{"formula": "Fr2PtO2", "sg": "I4/mmm", "xc": "r2SCAN+rVV10", "magnetic moment [μB per atom]": 0.00}
{"formula": "NaCu3F6", "sg": "Cmmm, #65", "xc": "r2SCAN+U", "permittivity at 633 nm (ε1)": 2.6, "permittivity at 633 nm (ε2)": 0.18}